First-principles data

HSE run on α-aluminum oxide (R-3c), C-Si pair (C_O–Si_Al), charge +1, spin 1, about C1 symmetry, nucleus: Si with 5 O at 1.78 to 1.92 Å and 1 C at 1.83 Å, part of the defect, 1.83 Å from the atom with the most spin (remark: the isotropic part lacks core polarization) finished: ²⁹Si principal hyperfine coupling constant (smallest in magnitude) = 34.0 MHz, ²⁹Si A-tensor principal component of second-largest magnitude = 35.3 MHz, ²⁹Si A-tensor eigenvalue of greatest magnitude = 36.5 MHz
HSE run on quartz (silicon dioxide) (P3221), S-vacancy pair (S_O–Vac_Si), charge +1, spin 1/2, about C1 symmetry, nucleus: Si with 4 O at 1.58 to 1.82 Å, part of the defect, 5.61 Å from the atom with the most spin (remark: this charge is never the stable one; the isotropic part lacks core polarization) finished: ²⁹Si principal hyperfine coupling constant (smallest in magnitude) = 0.10 MHz, ²⁹Si A-tensor principal component of second-largest magnitude = 0.11 MHz, ²⁹Si A-tensor eigenvalue of greatest magnitude = -0.20 MHz
HSE run on beta-Si3N4 (P63/m), Al on Si's site next to B on Si's site, charge -1, spin 1/2, about Cs symmetry, nucleus: Si with 4 N at 1.71 to 1.78 Å, 1.78 Å from the atom with the most spin (remark: the isotropic part lacks core polarization) finished: ²⁹Si principal hyperfine coupling constant (smallest in magnitude) = 28.9 MHz, ²⁹Si A-tensor principal component of second-largest magnitude = 30.1 MHz, ²⁹Si A-tensor eigenvalue of greatest magnitude = 30.7 MHz
HSE run on 4H-silicon carbide, F-Ga pair (F_C–Ga_Si), 4H polytype, charge +1, spin 1/2, on the hexagonal site of Si and the quasi-cubic site of C, about C1 symmetry, nucleus: Si with 4 C at 1.87 to 1.90 Å, 2.92 Å from the atom with the most spin (remark: this charge is never the stable one; rough, as it's sensitive to the k-mesh; the isotropic part lacks core polarization) finished: ²⁹Si principal hyperfine coupling constant (smallest in magnitude) = -36.6 MHz, ²⁹Si A-tensor principal component of second-largest magnitude = -37.7 MHz, ²⁹Si A-tensor eigenvalue of greatest magnitude = -42.5 MHz
HSE run on c-silicon, Au at a substitutional site complexed with an interstitial vanadium atom, charge +2, spin 1, about C2v symmetry, nucleus: Si with 4 Si at 2.34 to 2.42 Å and 1 V at 2.47 Å, 2.47 Å from the atom with the most spin, mean of 2 alike (remark: rough, as it's sensitive to the k-mesh; the isotropic part lacks core polarization) finished: ²⁹Si principal hyperfine coupling constant (smallest in magnitude) = 23.7 MHz, ²⁹Si A-tensor principal component of second-largest magnitude = 24.0 MHz, ²⁹Si A-tensor eigenvalue of greatest magnitude = 26.3 MHz
HSE run on zircon (ZrSiO4), La-vacancy pair (La_Zr–Vac_O), charge -2, spin 1/2, about Cs symmetry, nucleus: Si with 3 O at 1.69 to 1.72 Å, 3.03 Å from the atom with the most spin (remark: the isotropic part lacks core polarization) finished: ²⁹Si principal hyperfine coupling constant (smallest in magnitude) = -109 MHz, ²⁹Si A-tensor principal component of second-largest magnitude = -118 MHz, ²⁹Si A-tensor eigenvalue of greatest magnitude = -141 MHz
HSE run on sinoite (disilicon dinitride oxide), C-N pair (C_N–N_O), charge -1, spin 1/2, about C1 symmetry, nucleus: Si with 3 N at 1.62 to 1.76 Å and 1 C at 1.82 Å, 1.82 Å from the atom with the most spin (remark: the isotropic part lacks core polarization) finished: ²⁹Si principal hyperfine coupling constant (smallest in magnitude) = 24.8 MHz, ²⁹Si A-tensor principal component of second-largest magnitude = 25.6 MHz, ²⁹Si A-tensor eigenvalue of greatest magnitude = 27.2 MHz